Lu2CuO4 (space group I4/mmm) by HSE06 hybrid DFT => theoretical least direct gap 3.29 eV, density 9.58 g/cm³, energy above competing phases 92 meV/atom
FeGa2S5 (space group Pmn2_1) by r2SCAN+rVV10 => theoretical least direct gap 0.54 eV